Mo4N3 (Imm2), F in an interstitial position (F_i) | DFT (r2SCAN) (remark: with one N atom pushed out of its site, with the framework broken) | binding energy of a single interstitial F atom: -0.53 eV
Ag2CdGeSe4 (I-4) | DFT (r2SCAN) | density: 5.62 g/cm^3 | ΔE vs. competing phases: -1 meV per atom | energy of cohesion: 2.98 eV/atom
SrPbCl2F2 (P4mm), (111) surface | DFT (r2SCAN) | E_surf: 0.42 J/m^2
LaSbS3 (P21/c) | HSE06 with spin-orbit coupling | computed bandgap energy: 2.24 eV
Pd12GaBi3 (P4/mmm) | DFT (r2SCAN) | volume: 16.6 Å³ per atom
Ta5W5Mo2 (P4/mmm) | DFT (r2SCAN) | density: 16.84 g/cm^3 | ΔE vs. competing phases: 13 meV per atom | energy of cohesion: 7.71 eV/atom | Fermi-level density of states: 0.49 per eV per atom
K2C2O4 (101) surface (Pbam) | r2SCAN+rVV10 | E_surf: 0.37 J/m^2
Mn2RuGe (I-4m2) | DFT (r2SCAN) | volume: 13.6 Å³ per atom
Pb2MnReO6 (C2/m) | DFT (r2SCAN) | maximum local moment m_max: 4.09 μB | μ_0M_s: 0.36 T | absolute value of the spin polarization at EF: 100 % | energy of the lowest non-ferromagnetic order relative to the ferromagnetic state: 10 meV per magnetic atom
Ba2As2Se5 (P21) | DFT (r2SCAN) | net magnetic moment μ: 0.00 μB/atom
SrSiO3 (Pm-3m), B on Si's site | derived from HSE06, and from the study of a defect (r2SCAN, against HSE06's band edges, with one trapped carrier's self-interaction removed) | energy separation between the dopant's acceptor level and the closer band edge: 1.12 eV
CuMgInTe3 (Cm) | DFT (r2SCAN) | formation energy from the elements: -0.57 eV/atom
In2Ga3P3S3 (010) surface (Pmm2) | the study of adsorption in HSE06 (starting from r2SCAN's structures) | ΔE_ads(CO) at the HSE06 level: -0.36 eV
Ba4OF6 (P42/nmc) | PBE0 | formation energy from the elements: -3.79 eV/atom
pyrochlore Gd2Sn2O7, ion: O, by: vacancy, directions: 3 | a learned potential (on structures that it relaxed and DFT didn't) | O vacancy migration barrier for 3D diffusion (machine-learning potential): 0.82 eV
MgGaO(BO3) (Pnma) | DFT (r2SCAN) | formation energy from the elements: -2.58 eV/atom